gaseous IrO2Cl, name: chlorodioxoiridium | ωB97M-V without VV10//ωB97X-D3(BJ) | permanent dipole moment: 0.31 D